Computed values

| formula | symmetry | system | method | remark | result |
|---|---|---|---|---|---|
| DMAC on Si(111) with every top-layer Si atom capped by one F | - | undissociated, 0.87 molecules/nm² | HSE06-D3//r2SCAN+rVV10 | not checked against measurements; an idealized termination; at best metastable, as a reacted form is lower in r2SCAN+rVV10 | adsorption energy (against half a free [AlMe2Cl]2 molecule) 0.21 eV |
| gaseous NiMe2(tmeda) | - | tmeda: tetramethylethylenediamine | ωB97M-V//PBE0-D3(BJ) | - | ground-state spin multiplicity 1 |
| gas-phase dissociation InCl(NMe2)⁺ (in loosely held pieces) → In(NMe2)⁺ + Cl | - | - | ωB97M-V//ωB97X-D3(BJ) | not checked against measurements | dissociation energy at 0 K 4.00 eV |
| gaseous TaEtCl | - | name: chloro(ethyl)tantalum | binary-encounter-Bethe (BEB) theory on Hartree-Fock orbitals with an ωB97M-V threshold | not checked against measurements; Hartree-Fock's electronic state may differ from DFT's; a ground state's spin is unsure | peak total electron-impact ionization cross section 13.9 Å²; electron energy at the peak of the ionization cross section 67 eV |
| B4Os3Sc | Cmcm | r2SCAN-optimized geometry with lattice parameters a < c < b | r2SCAN + SOC | - | product ρλ of resistivity and mean free path (constant mean free path, along a) 20.0 ×10⁻¹⁶ Ω m²; product ρλ of resistivity and mean free path (constant mean free path, along b) 369 ×10⁻¹⁶ Ω m²; product ρλ of resistivity and mean free path (constant mean free path, along c) 16.9 ×10⁻¹⁶ Ω m²; product ρλ of resistivity and mean free path (constant mean free path, from the conductivity's mean over directions) 26.8 ×10⁻¹⁶ Ω m² |
| ionizing electron–AlCl2(NH3) collision in the gas phase that yields the AlCl2 cation, a neutral NH3 fragment and 2 free electrons | - | - | PBE0-D3(BJ)//ωB97X-D3(BJ) | not checked against measurements | thermochemical threshold energy at 0 K 9.13 eV |
| Mg-substituted polar orthorhombic HfO2 with Mg on 3.12% of cation sites and 1.56% of the O sites vacant to compensate it | - | (001)-oriented film at 0% epitaxial strain, biaxial, one Hf31MgO63 special quasirandom structure, uniform switching through the t-phase | DFT-r2SCAN | the same calculation in r2SCAN+rVV10 missed its lab check; the tetragonal structure is distorted; real films switch at far lower fields | intrinsic coercive field from the path's steepest slope (forward) 18.1 MV/cm; intrinsic coercive field from the path's steepest slope (backward) 14.7 MV/cm |
| amorphous silicon nitride with 20 at.% incorporated H (SiN:H, simulated as Si44N62H26) | - | one H2 molecule | transition-state theory on rev-vdW-DF2 on r2SCAN+rVV10 geometries | not checked against measurements; the glass is a bond-switching model; uncertain by an order of magnitude or more; a real film may be far more permeable | log10 of the permeability in mol/(m s Pa) (dilute gas, 25 °C, median over 5 cells) -31.3; log10 of the permeability in mol/(m s Pa) (dilute gas, 200 °C, median over 5 cells) -24.8; log10 of the permeability in mol/(m s Pa) (dilute gas, 400 °C, median over 5 cells) -21.4 |
| Co2HfSi2 | I4/mmm | r2SCAN lattice parameters and atomic positions | r2SCAN + SOC + Boltzmann transport with a constant mean free path | not checked against measurements | transverse orbital magnetoresistance Δρ/ρ (averaged over three axes, with field times mean free path at 100 T nm) 0.73 %; transverse orbital magnetoresistance Δρ/ρ (averaged over three axes, with field times mean free path at 1000 T nm) 29 %; longitudinal orbital magnetoresistance Δρ/ρ (averaged over three axes, with field times mean free path at 100 T nm) 0.25 %; longitudinal orbital magnetoresistance Δρ/ρ (averaged over three axes, with field times mean free path at 1000 T nm) 8.3 % |
| dissociation of adsorbed CH3C(CH3)NH2 into adsorbed CH3C(CH2)NH2 and H on Rh(111) | - | - | rev-vdW-DF2 | - | C-H distance in the transition state (breaking bond) 1.45 Å; magnitude of the transition state's imaginary frequency (rigid slab) 851 cm-1; net Bader charge on the adsorbate in the transition state 0.05 e; zero-point correction to the forward barrier -0.15 eV |
| reaction 2 Ni(EtCp)2(g) + 1/2 Si2Cl6(g) + 7/2 H2(g) → Ni2Si(s) + 4 EtCpH(g) + 3 HCl(g) | - | EtCpH: 1-ethylcyclopentadiene | RPBE//rev-vdW-DF2 | this method missed its lab check, putting depositions too far uphill | electronic reaction energy -1.77 eV; reaction free energy with each gas at 1 bar (200 °C) -2.49 eV; reaction free energy with each gas at 1 bar (300 °C) -2.69 eV; reaction free energy with each gas at 1 bar (400 °C) -2.88 eV |
| amorphous SiCN:H with a hydrogen content of 39 at.% (simulation cell Si36N22C28H54) | - | reaction Si-CH3 + H2O → Si-OH + CH4 of one molecule with one Si-CH3 bond, single site chosen for a low-energy transition state: bond length 1.87 Å, Si under attack with 2 N and 2 C neighbors, departing C with 3 H and 1 Si neighbors and angles to the bond of 109°, 110° and 114° | r2SCAN+rVV10 | the glass is a bond-switching model | calculated gap of the cell at Γ (before the molecule comes) 3.81 eV; calculated gap of the cell at Γ (with the molecule beside it, before it reacts) 3.78 eV; calculated gap of the cell at Γ (at the transition state) 3.82 eV; calculated gap of the cell at Γ (in the product) 3.82 eV |
| wurtzite Al0.67Sc0.33N with Ca on 8.33% of the cation sites and Si on 8.33% of the cation sites | - | stress-free, one quasi-random Al24Sc16Si4Ca4N48 cell | DFT-r2SCAN | the same calculation in r2SCAN+rVV10 missed its lab check | optical permittivity perpendicular to c 5.07; optical permittivity along c 5.27 |
| monoclinic hafnia | P21/c | vacancy–F defect pair (V_O–F_O), charge 0, spin 1/2, on the O site with 4 Hf at a mean 2.20 Å and the O site with 3 Hf at a mean 2.08 Å, about C1 symmetry, nucleus: O with 4 Hf at 2.11 to 2.25 Å, 3.92 Å from the atom with the most spin | DD-PBE0 on HSE06 geometries | - | isotropic ¹⁷O hyperfine coupling a -5.81 MHz; axial ¹⁷O hyperfine coupling b (A∥ = a + 2b) -3.54 MHz; quadrupole coupling eQVzz/h of ¹⁷O -1.39 MHz; net spin on the atom (in its Voronoi cell) 0.049 electrons |
| Si3N4 in the amorphous state | - | reaction Si-N + H2 → Si-H + H-N of one molecule with one Si-N bond, one representative bond, d(Si–N) = 1.75 Å, forming ∠Si–N–Si = 113° and 123°, attacked Si bound to 4 N, leaving N to 3 Si | r2SCAN+rVV10 | a learned potential made the glass; the attacked bond doesn't fully break | zero-point correction to the transition-state energy (relative to the free gas and the empty glass) 0.15 eV; zero-point correction to the reaction energy (from the free gas and the empty glass) 0.29 eV |
| gas-phase reaction HfCl4 + HF → HfFCl3 + HCl | - | - | transition-state theory on ωB97M(2)//PBE0-D3(BJ) | not checked against measurements; the reactants first form a complex; the barrier from the reactants' complex may be much higher | log10 of the rate per molecule in s⁻¹ under 100 Pa of the co-reactant (200 °C) 2.8; log10 of the rate per molecule in s⁻¹ under 100 Pa of the co-reactant (300 °C) 3.0; log10 of the rate per molecule in s⁻¹ under 100 Pa of the co-reactant (400 °C) 3.0 |
| gas-phase dissociation GeCl3(OMe)⁺ → GeCl2(OMe)⁺ + Cl | - | - | ωB97M-V//ωB97X-D3(BJ) | not checked against measurements | dissociation energy at 0 K 1.64 eV |
| alpha-cristobalite SiO2 (101) surface, single silanol coverage 4.9 /nm² | - | reaction O-SiMe3* + ZrCl4 → O-ZrCl3* + SiMe3Cl (inhibitor's displacement; following O-H* + SiMe3(NMe2) → O-SiMe3* + HNMe2; the grafted Si is bonded to one O of the surface), in-plane supercell area 1.63 nm² | r2SCAN+rVV10 | not checked against measurements | adsorption energy before reaction (negative if bound) -1.09 eV; reaction energy (from the separated reactants to the separated products) -0.32 eV; reaction energy (from the separated reactants to the adsorbed products, before desorption) -0.80 eV; desorption energy of the gaseous product 0.47 eV |
| aluminum (Al) | Fm-3m | freestanding 1.15-nm-thick (111)-oriented thin film, 5 atomic layers thick, top surface covered by an ordered oxygen overlayer at 7.3 atoms nm⁻², T = 300 K, current ∥ [10-1] | RPBE on rescaled r2SCAN geometries | not checked against measurements | ballistic conductance per width (Fermi level shifted by -0.2 eV) 12.7 G₀/nm; ballistic conductance per width (Fermi level shifted by -0.1 eV) 12.7 G₀/nm; ballistic conductance per width (Fermi level shifted by +0.1 eV) 13.3 G₀/nm; ballistic conductance per width (Fermi level shifted by +0.2 eV) 13.4 G₀/nm |
| amorphous In-Ga oxide (In:Ga = 3:1) | - | In atom (with a share of the trapped electrons; neighbours O at 2.13, 2.21, 2.29 and 2.49 Å; nearest metal In at 2.88 Å; 2.21 Å from the defect) at an O vacancy (charge 0; the missing O was bonded to 3 In and 1 Ga; nearest metals In at 1.9 Å, In at 2.2 Å, In at 2.5 Å, Ga at 3.1 Å and Ga at 3.5 Å) | LAK ΔSCF on r2SCAN geometries | not checked against measurements; a learned potential made the glass; it may ionize in a larger cell; includes a lasting rearrangement of the glass | core-level In 3d binding-energy shift (relative to its element's mean in the defect-free film) -0.45 eV |
| the gas-phase dissociative electron attachment e⁻ + SnCl2(OiPr) → SnCl(OiPr)⁻ + Cl | - | - | r2SCAN-D4//ωB97X-D3(BJ) | not checked against measurements | thermochemical threshold energy at 0 K 0.83 eV |
| interstitial H near SiO2-covered polar faces of GaN | - | in GaN, 5.0 Å from the Ga-face GaN(0001)/SiO2 interface (no. 1), bonded to 1 N for q = +1 and 3 Ga for q = -1 | DFT-r2SCAN | one site in one model; shallow levels aren't counted | stable charge with the Fermi level at the VBM of GaN 1 e; stable charge with the Fermi level at the CBM of GaN -1 e |
| P4mm BaTiO3(001) ferroelectric capacitor with SrO-terminated SrRuO3(001) top and bottom electrodes in short circuit | - | 17 cation planes thick, ending in TiO2, cubic perovskite SrRuO3 strained to fit the film, abrupt single-domain model, with Zr in place of all the outermost cations at its top interface, polarized away from the top interface | PBEsol on r2SCAN+rVV10 geometries | not checked against measurements; a band edge is near the Fermi level in r2SCAN+rVV10, so carriers may spill into the film | shift of the top interface's electron barrier from the stoichiometric interface's -0.21 eV |
| amorphous In-Ga-Zn oxide (In:Ga:Zn = 5:1:3) | - | O atom (bonded to 2 In, 1 Ga and 1 Zn; 2.85 Å from the defect) at an O vacancy (charge +2; the missing O was bonded to 1 In, 1 Ga and 2 Zn; nearest metals Zn at 2.0 Å, Zn at 2.3 Å, In at 2.6 Å, Ga at 2.9 Å and Ga at 3.2 Å) | DFT-r2SCAN | such values missed their lab check; a learned potential made the glass; includes a lasting rearrangement of the glass; the sign means little, as η is near 1 | quadrupole coupling C_Q of ¹⁷O 2.42 MHz; field-gradient asymmetry η 0.98 |